| compound | system | method | remark | energy of the transition state with respect to the separated reactants [eV] | ΔE‡ (from the adsorbed state) [eV] |
|---|---|---|---|---|---|
| a-SiO2 with a surface OH coverage of 4.1 per nm² | reaction [C2H3O2]* + AlMe2(OiPr) → Me* + [C2H3O2]AlMe(OiPr) (AlMe2(OiPr) = isopropoxodimethylaluminium) at a full inhibitor layer of acetic acid (bound by AcOH + OH* → C2H3O2* + H2O; 3.4 per nm²), less one molecule per cell,, simulation cell cross-section 1.45 nm² | ωB97M-V//r2SCAN+rVV10 | not checked against measurements; a higher saddle may lie on the way; an unconfirmed saddle; one patch of a glass that a learned potential made; the slab has a lower form | 0.03 | 1.46 |